formula; space group; system; theory; remark; result
trigonal InGa2N2As; P3m1, #156; -; N12-SX; -; calculated E_LUMO − E_HOMO 0.000 eV
monoclinic TaTe2Br2; C2/m, #12; -; r²SCAN+D3(BJ); -; calculated E_LUMO − E_HOMO 0.000 eV
CaIrO3-type MgGeO3; -; substitutional iridium impurity at the magnesium site (Ir_Mg), 1-in-6 replacement; DD-r²SCANH; -; "calculated E_LUMO − E_HOMO 2.642 eV; M_tot per cell 1 Bohr magnetons; highest spin moment of any atom 0.778 Bohr magnetons"
InAl4BAs6; P3m1; Ti substituting for In, 1 in 4; PBEsol; doubtful: the moment doesn't fit the electron count, so bands are partly filled on this k-mesh; calculated E_LUMO − E_HOMO 0.000 eV
orthorhombic CuRhSnSe4; Imma, #74; substitutional iridium impurity at the rhodium site (Ir_Rh), 1-in-4 replacement; PBEsol; -; calculated E_LUMO − E_HOMO 0.162 eV
monoclinic Ga3AlN3P; Pm, #6; substitutional arsenic impurity at the nitrogen site (As_N) (site 1 of 3), 1-in-12 replacement; r²SCAN+D3(BJ); -; calculated E_LUMO − E_HOMO 0.170 eV
tetradymite-type Bi2Se2Te; -; substitutional phosphorus impurity at the tellurium site (P_Te), 1-in-7 replacement; HSE06+D3(BJ); -; calculated E_LUMO − E_HOMO 0.000 eV
FeSi-type RuSi; P213; Ir substituting for Ru, 25% Ir; WC; -; calculated E_LUMO − E_HOMO 0.000 eV
Ta3Al2C; P4132; Ti substituting for Ta, 1 in 12; MS-B86bl; -; calculated E_LUMO − E_HOMO 0.000 eV
ilmenite CdSnO3; -; substitutional rhodium impurity at the tin site (Rh_Sn), 1-in-8 replacement; HSE06; -; "calculated E_LUMO − E_HOMO 1.794 eV; M_tot per cell 1 Bohr magnetons; highest spin moment of any atom 0.739 Bohr magnetons"
orthorhombic ordered Ta0.5Nb0.5As; Imm2, #44; neutral niobium vacancy (V_Nb), 36-atom supercell at -2.4% (001) epitaxial strain, {001} in tetragonal indexing; HSEsol; doubtful: the moment doesn't fit the electron count, so bands are partly filled on this k-mesh; "calculated E_LUMO − E_HOMO 0.000 eV; M_tot per cell 1.457 Bohr magnetons; highest spin moment of any atom 0.156 Bohr magnetons"
alpha-PbO2-type SnO2; Pbcn; Na substituting for Sn, 1 in 8; DD-RSH-CAM; doubtful: the k-mesh, or the interpolation on it, may be too coarse; calculated E_LUMO − E_HOMO 0.887 eV
trigonal SrBi2O6; P-31m, #162; substitutional niobium impurity at the bismuth site (Nb_Bi), with 16.7% niobium; r²SCAN; -; calculated E_LUMO − E_HOMO 1.830 eV
tetragonal SnGe11; P-4m2, #115; neutral germanium vacancy (V_Ge) (site 1 of 6), 24 atoms per supercell; GFN1-xTB (tight binding); -; calculated E_LUMO − E_HOMO 0.000 eV
thortveitite-type In2Si2O7; -; substitutional boron impurity at the silicon site (B_Si), 1-in-8 replacement; r²SCAN; -; calculated E_LUMO − E_HOMO 0.821 eV
monoclinic BaHBr2; P2/m, #10; substitutional europium impurity at the barium site (Eu_Ba) (10-fold site), 1-in-8 replacement; HSE06; -; "calculated E_LUMO − E_HOMO 4.127 eV; M_tot per cell 7 Bohr magnetons; highest spin moment of any atom 6.985 Bohr magnetons"
tetragonal In2GaAl3Sb6; P-4m2, #115; neutral aluminum interstitial (Al_i), 24 atoms per supercell; PBEsol; -; calculated E_LUMO − E_HOMO 0.000 eV
monoclinic CsAuF4; C2/m, #12; -; WC; -; calculated E_LUMO − E_HOMO 2.269 eV
Ge5Si3; P-4m2; -; GFN1-xTB (tight binding); -; calculated E_LUMO − E_HOMO 0.145 eV
orthorhombic Ca2SnSe4; Cmmm, #65; -; HSE06; -; calculated E_LUMO − E_HOMO 1.216 eV
trigonal ordered Cd0.5Zn0.5S0.625Te0.375; P3m1, #156; substitutional selenium impurity at the sulfur site (Se_S) (site 5 of 5), 1-in-15 replacement; PBEsol; -; calculated E_LUMO − E_HOMO 0.000 eV
orthorhombic In5Al2Sb7; Imm2, #44; neutral antimony vacancy (V_Sb) (site 1 of 4), 28 atoms per supercell; BLYP; -; calculated E_LUMO − E_HOMO 0.000 eV
Cs2PbCl6; P-3; neutral O interstitial, 27-atom cell; revM11; -; calculated E_LUMO − E_HOMO 7.350 eV
Ga7P4Sb3; Cm; -; HSE06; -; calculated E_LUMO − E_HOMO 0.087 eV
trigonal ordered Ga0.5Al0.5P0.5Sb0.5; P3m1, #156; -; MS2; -; calculated E_LUMO − E_HOMO 0.000 eV
trigonal In6PAs4Sb; P3m1, #156; -; rev-vdW-DF2; -; calculated E_LUMO − E_HOMO 0.000 eV
monoclinic Ag2CdSnS3Se; Cm, #8; substitutional chlorine impurity at the sulfur site (Cl_S) (site 1 of 2), with 16.7% chlorine; HSE06; -; calculated E_LUMO − E_HOMO 0.000 eV
In4P2AsSb; Cm; Si substituting for As (site 2 of 2), 1 in 4; LDA; -; calculated E_LUMO − E_HOMO 0.000 eV
trigonal CsNaPH; P3m1, #156; substitutional germanium impurity at the phosphorus site (Ge_P), with 25% germanium; HSE06; doubtful: the cells may differ in a second way, such as a distortion that only some of them made, so their differences needn't come from the stated change; calculated E_LUMO − E_HOMO 0.515 eV
hexagonal LaYO3; P-6m2, #187; substitutional nitrogen impurity at the oxygen site (N_O), 1-in-18 replacement; PBEsol; -; calculated E_LUMO − E_HOMO 0.537 eV
hexagonal ordered W0.5Mo0.5S0.5Se1.5; P-6m2, #187; substitutional aluminum impurity at the molybdenum site (Al_Mo), 1-in-6 replacement; HSE06; -; calculated E_LUMO − E_HOMO 0.000 eV
K2NiF4-type Ba2ZrO4; -; substitutional gold impurity at the zirconium site (Au_Zr), 1-in-5 replacement; HSE06; -; "calculated E_LUMO − E_HOMO 1.990 eV; M_tot per cell 1 Bohr magnetons; highest spin moment of any atom 0.420 Bohr magnetons"